Computed values

DFT-HSE06 run on GdScCl6 (C2) finished: calculated bandgap energy = 5.21 eV
DFT-HSE06 run on C7H14Cl2O3 (Pmn21, #31) finished: calculated bandgap energy = 6.43 eV
DFT-HSE06 run on trimethylamine borane (P21/c, #14) finished: calculated bandgap energy = 7.63 eV
DFT-HSE06 run on BaSrSb4 (Pm) finished: calculated bandgap energy = 0.00 eV
r2SCAN+rVV10 run on PaO2Cl (Cmcm, #63) finished: calculated bandgap energy = 2.95 eV
DFT-HSE06 run on Ni2HfTe3 (P21/m, #11) finished: calculated bandgap energy = 0.00 eV
DFT-r2SCAN run on Sc6As2P3S (C2/m, #12) finished: calculated bandgap energy = 0.00 eV
DFT-HSE06 run on Pb2YSbO6 (C2/m, #12) finished: calculated bandgap energy = 3.36 eV
DFT-HSE06 run on ZnCoP2O7 (P-1) finished: calculated bandgap energy = 4.89 eV
DFT-HSE06 run on Rb4KTl3Cl8 (R-3m, #166) finished: calculated bandgap energy = 4.78 eV
DFT-HSE06 run on C15H12Cl2N2O2 (P-1) finished: calculated bandgap energy = 3.47 eV
DFT-HSE06 run on RbHgV2Br8 (C2/m, #12) finished: calculated bandgap energy = 0.61 eV
DFT-HSE06 run on KAmW4O12 (P4/mmm) finished: calculated bandgap energy = 0.00 eV
DFT-r2SCAN run on Cu2O2F (C2/c, #15) finished: calculated bandgap energy = 0.00 eV
DFT-HSE06 run on Ge3Te4 (R-3m) finished: calculated bandgap energy = 0.00 eV
DFT-r2SCAN run on PdAg6Au5 (C2/m) finished: calculated bandgap energy = 0.00 eV
DFT-r2SCAN run on thortveitite-type Mg2As2O7 (C2/m) finished: calculated bandgap energy = 4.31 eV
DFT-HSE06 run on K3PaTe4 (Cmmm, #65) finished: calculated bandgap energy = 1.58 eV
DFT-HSE06 run on Ba4LaRu3O12 (Cm) finished: calculated bandgap energy = 1.64 eV
DFT-HSE06 run on Pd6SnTeS (I4mm, #107) finished: calculated bandgap energy = 0.00 eV
DFT-HSE06 run on HgIn2SnBr4 (C2/m, #12) finished: calculated bandgap energy = 1.22 eV
r2SCAN+U run on MgMnWO6 (P42nm, #102) finished: calculated bandgap energy = 1.38 eV
DFT-HSE06 run on Ni3VSe2S2 (Cmm2, #35) finished: calculated bandgap energy = 1.37 eV
DFT-r2SCAN run on Er3BeCrS7 (P63, #173) (remark: 4f levels left out) finished: calculated bandgap energy = 1.46 eV